Calculations on Sr2RbBr5 in I4/mcm with HSE06 yield a computed electronic band gap of 5.65 eV.